Calculated properties

AgTeI (space group C2/m) was studied in DFT-PBEsol (remark: without LO-TO splitting), where its highest Γ-point phonon frequency equals 169 cm⁻¹.
Within SOGGA, Si(Se) in NaCl-type tin selenide (1 in 16) (remark: doubtful) is found to have a substitution energy E_sub of 1.7 eV.
A neutral In vacancy (site 2 of 2) in SrIn2SnO6 (space group R3) (40-atom cell) was studied in DD-PBE0, where its theoretical largest energy gap near the Fermi level equals 2.109 eV, its theoretical occupied-unoccupied gap equals 0.957 eV, its net μ_spin per cell equals 3 μ_B and its largest local magnetic moment (spin contribution) equals 0.459 μ_B.
As(S) (next to 2 Mo and 1 W) in a sheet of MoWS2Se2 (1 in 12) was studied in DFT (r2SCAN), where its a equals 3.260 Å, its lattice parameter b equals 5.648 Å, its thickness between the outermost atoms equals 3.416 Å, its average distance from the impurity site to the 3 nearest atoms equals 2.551 Å and its relative variation of the area per atom equals 0.683 %.
dittmarite-type KH2NiPO5 was studied in SevenNet-l3i5 (machine-learned potential), where its wavenumber of the lowest-lying optical phonon at the Brillouin zone centre (negative if imaginary) equals -86.90 cm⁻¹.
Within HSE03, NbZn (space group P4/nmm) is found to have a DOS within ~0.4 eV of EF of 0.721 states/eV per atom.
A (110) slab of Ir8V (about 11 Å thick ({100} on the underlying cubic axes), with Co for the outermost Ir) was studied in DFT-PBEsol, where its net magnetic moment μ equals 0.5 μB per atom.
Within SCAN+rVV10, NiAl2O4 (space group I41/amd) is found to have a spin polarisation of the electronic states near the Fermi level of -100 % and a largest local magnetic moment (spin contribution) of 1.656 μ_B.
Within DFT-PBEsol, tetragonal Sn2NiFeNb2 (space group No. 122) is found to have a bulk modulus of 167 GPa.
HgPF6Br (space group P1) was studied in PBEsol+D3 (remark: doubtful), where its direction-averaged hole mass mh (harmonic mean) equals 5.707 m₀.
The (100) surface of YCo2Si2 (space group I4/mmm) (3.8 Å film) was studied in PET-OMAD-S (machine-learned potential), where its surface energy equals 2.2 J/m².
Li(Cd)^× (site 3 of 3) in monoclinic Cd3LiRbO4 (space group No. 8) (27-atom cell, from the pure elements) was studied in SevenNet-l3i5 (machine-learned potential), where its E_form equals -0.8 eV.
Within DFT-PBEsol, orthorhombic NiCo5Mn6 (space group No. 71) is found to have a DOS within ~0.4 eV of EF of 0.889 states/eV per atom, a spin polarisation of the electronic states near the Fermi level of 58.03 % and a largest local magnetic moment (spin contribution) of 2.911 μ_B.
Na5CuN2 (space group I4/mmm) was studied in DFT-PBEsol, where its formation enthalpy equals 0.1 eV atom⁻¹.
orthorhombic Ag4Pt2Cu3 (space group No. 42) was studied in WC, where its DOS within ~0.4 eV of EF equals 0.363 states/eV per atom.
Hg(Ag) in chalcopyrite silver gallium selenide (1 in 10) was studied in DFT-PBEsol, where its theoretical occupied-unoccupied gap equals 0.000 eV.